DFT results

| Crystal | System | Theory | Remark | Result |
|---|---|---|---|---|
| Cl-decorated V_O near the interface between the (100) face of orthorhombic HfO₂ and amorphous SiO₂ | 0.7 Å into the orthorhombic HfO2 from interface 1 | r²SCAN | one site in one model; not checked against measurements | binding energy (positive if bound) relative to a free Cl atom (charge +1 before and after) 3.49 eV; binding energy (positive if bound) relative to a free Cl atom (charge 0 before and after) 2.89 eV; binding energy (positive if bound) relative to a free Cl atom (Fermi level at the CBM of orthorhombic HfO2) 3.13 eV |
| C dangling bond with three Si neighbors and an added Cl atom near the polar 4H-SiC/SiO₂ interface | 0.9 Å into the 4H-SiC from interface 2, the C face, (000-1), of 4H-SiC against SiO2 | r²SCAN | one site in one model; the site was built around H, so may be tight; a lower structure may be missing; not checked against measurements | binding energy (positive if bound) relative to a free Cl atom (charge 0 before and after) 0.72 eV; binding energy (positive if bound) relative to a free Cl atom (Fermi level at the VBM of 4H-SiC) 0.72 eV; binding energy (positive if bound) relative to a free Cl atom (Fermi level at mid-gap of 4H-SiC) 0.72 eV; binding energy (positive if bound) relative to a free Cl atom (Fermi level at the CBM of 4H-SiC) -0.40 eV |